Q: What does r2SCAN-D4//ωB97X-D3(BJ) give for the gas-phase dissociative ionization e⁻ + CF3CHO → CF3CO + H⁺ + 2 e⁻ (parent molecule: trifluoroacetaldehyde)?
A: The thermochemical threshold E_th(0 K) is 17.34 eV.

Q: What does rev-vdW-DF2 on r2SCAN+rVV10 geometries give for the reaction Si-O + CH3OH → Si-OCH3 + H-O of one molecule with one Si-O bond in amorphous organosilicate dielectric (SiCOH) averaging 0.67 methyl groups per silicon atom (simulated as Si27C18O45H54) (attack on the Si of an SiO4 unit at one 1.63 Å bond chosen for a low saddle point, leaving O shared by 2 Si with a bridging angle of 134°) (remark: not checked against measurements; the glass is a bond-switching model)?
A: The encounter complex energy relative to the infinitely separated molecule and glass is -0.48 eV.

Q: What does PBEsol ΔSCF on HSE06 geometries give for an O atom (bonded to 1 Ga at 1.82 Å and 1 Hf at 1.89 Å with an angle of 149°; at the interface) in a stack of (110) GaAs capped with HfO2 (remark: atoms' shifts narrowly missed their lab check; one small model of the interface)?
A: The O 1s CLS vs. mean BE inside a-HfO2 is -1.34 eV, the initial-state contribution to the O 1s core-level shift relative to the mean line inside the amorphous HfO2 is -1.00 eV and the screening contribution to the O 1s binding energy shift relative to the average in the amorphous HfO2 interior is -0.34 eV.

Q: What does PBEsol (partly with r2SCAN force constants) + T-matrix and Boltzmann transport give for P on Hf's site in monoclinic HfO2 in P21/c (charge +1, P relaxed off the site, no free-carrier scattering, 1e20 defects/cm³) (remark: the same calculation in r2SCAN missed its lab check on dopants that give free carriers; the host's anharmonic force constants fit less well than usual)?
A: The average phonon-defect relaxation rate 1/τ at 1.5 THz, mass mismatch only is 0.73 ns⁻¹, the average phonon-defect relaxation rate 1/τ at 2 THz, mass mismatch only is 2.2 ns⁻¹, the average phonon-defect relaxation rate 1/τ at 3 THz, mass mismatch only is 12 ns⁻¹, the average phonon-defect relaxation rate 1/τ at 4 THz, mass mismatch only is 37 ns⁻¹, the average phonon-defect relaxation rate 1/τ at 6 THz, mass mismatch only is 51 ns⁻¹ and the average phonon-defect relaxation rate 1/τ at 8 THz, mass mismatch only is 21 ns⁻¹.

Task: estimate the ωB97M-V without VV10//ωB97X-D3(BJ) result for gaseous MoCl5 (name: molybdenum pentachloride).
Answer: dipole moment 1.14 D

Q: What does r2SCAN+rVV10 give for (cyclopentadienyl)tris(dimethylamido)hafnium adsorbed on a full inhibitor layer of benzotriazole (bound by benzotriazole + OH* → C6H4N3* + H2O; 2.1 per nm²) on amorphous SiO2 with 4.1 OH per nm² (1.45 nm² cell) (remark: one patch of a glass that a learned potential made; the slab has a lower form)?
A: The nearest-neighbour distance from the molecule's H to inhibitor N is 2.40 Å, the precursor Hf height relative to the top of the undisturbed layer (highest heavy atom) is 0.5 Å and the net Bader charge of the adsorbed molecule is 0.02 e.

Q: What does LAK on r2SCAN geometries give for a Ga atom (bonded to 4 O; 3.11 Å from the defect) at an O vacancy holding one H (charge +1; as H on metal; the missing O was bonded to 1 In and 2 Zn; nearest metals Zn at 1.8 Å, In at 2.2 Å, Zn at 2.3 Å, In at 2.8 Å and Ga at 3.1 Å) in melt-quenched amorphous InGaZnO4 (quench rate 270 K/ps) (remark: such values missed their lab check; a learned potential made the glass; includes a lasting rearrangement of the glass)?
A: The ⁷¹Ga quadrupole coupling constant (C_Q) is -20.0 MHz.

Q: What does HISS + transition-state theory with r2SCAN prefactors give for oxygen vacancy in amorphous In–Ga–Zn–O (In:Ga:Zn = 1:2:1) (sample #5, 171 atoms) (remark: a learned potential made the glass; not checked against measurements; corrected for the glass's own relaxation)?
A: The log10 of the defect diffusivity in cm²/s, charge +2, 100 °C is -25.0, the log10 of the defect diffusivity in cm²/s, charge +2, 200 °C is -19.9, the log10 of the defect diffusivity in cm²/s, charge +2, 300 °C is -16.6 and the log10 of the defect diffusivity in cm²/s, charge +2, 400 °C is -14.2.

Task: estimate the r2SCAN with HSE06 band edges result for a P-on-Ga substitution (P_Ga) in wurtzite gallium(III) nitride in No. 186 (dopant-favourable growth limit, (Δμ_P, Δμ_Ga) = (-0.78, -0.27) eV with respect to the elements) (remark: not checked against measurements).
Answer: charge-state +2 formation energy (E_F at the VB maximum) -2.44 eV and formation energy ΔE_f with the Fermi level at the center of the bandgap 0.77 eV

Q: What does DFT (LDA) give for a rock-salt MgO supercell with 2 of its 16 Mg atoms replaced by Be (fully strained (111) epitaxial film on VN, one quasi-random configuration, SG P1) (remark: not checked against measurements)?
A: The calculated band gap E_g is 5.18 eV.

Q: What does rev-vdW-DF2//r2SCAN+rVV10 give for the reaction O-H* + Ru(EtCp)2 → O-Ru(EtCp)* + EtCpH (Ru(EtCp)2 = bis(ethylcyclopentadienyl)ruthenium) at a full inhibitor layer of bis(dimethylamino)dimethylsilane (bound by SiMe2(NMe2)2 + H* → SiC4H12N* + C2H7N; 1.8 per nm²) on a-Al2O3 slab with 7.2 surface OH per nm² (supercell area of 1.11 nm²) (remark: not checked against measurements; one patch of a glass that a learned potential made; the slab has a lower form)?
A: The saddle-point energy relative to the isolated reactants is 2.78 eV, the activation barrier relative to the adsorbed state is 3.44 eV, the inhibitor-induced shift in transition-state energy (inhibited minus uninhibited surface, each at its best site) is 1.84 eV, the ΔE_rxn (separated reactants → adsorbed products) is 2.40 eV and the ΔE_rxn (separated reactants → separated products) is 2.99 eV.

Task: estimate the B2GP-PLYP-D3(BJ)//ωB97X-D3(BJ) result for the gas-phase ion-pair formation e⁻ + La(OH)2 → La(OH)⁺ + OH⁻ + e⁻ (remark: not checked against measurements).
Answer: thermochemical threshold E_th(0 K) 8.88 eV

Task: estimate the DFT-r2SCAN result for an O atom (bonded to 1 In, 1 Ga and 2 Zn; 3.81 Å from the defect) at an O vacancy holding two H (charge +2; as one H on metal and a hydroxyl; the missing O was bonded to 1 In, 1 Ga and 1 Zn; nearest metals Ga at 1.8 Å, Zn at 2.1 Å, In at 2.1 Å, Ga at 3.0 Å and Zn at 3.6 Å) in amorphous multicomponent oxide with In, Ga and Zn cations in a mole ratio of 2:1:1 (remark: such values missed their lab check; a learned potential made the glass; includes a lasting rearrangement of the glass).
Answer: nuclear quadrupole coupling constant C_Q of ¹⁷O 3.06 MHz and quadrupolar asymmetry 0.88

Q: What does r2SCAN-D4//ωB97X-D3(BJ) give for the dissociative (e,2e) ionization of gas-phase Ge(NCO)4 to NCO⁺ and neutral Ge(NCO)3 (remark: not checked against measurements)?
A: The thermochemical threshold E_th(0 K) is 15.59 eV.

Task: estimate the DFT-PBEsol result for ZB GaN containing 8.33% magnesium and 8.33% hafnium (cation basis) (unstressed, disorder represented by a single Ga40Mg4Hf4N48 quasirandom cell) (remark: not checked against measurements).
Answer: lattice constant a 4.551 Å

Task: estimate the DFT-HSE06 result for a Pt-on-Y substitution (Pt_Y) in cubic yttrium(III) oxide (Wyckoff position 24d, coordinated by 6 O at an average distance of 2.28 Å) (remark: spin-orbit coupling matters here, and is left out; less sure for a partly filled d or f shell; a charge may not be stable; the host's gap may be too narrow).
Answer: (1+/0) donor level above the valence band 2.53 eV, (1+/0) donor level below the conduction band 3.12 eV, (0/1-) acceptor level above the valence band 2.53 eV and (0/1-) acceptor level below the conduction band 3.12 eV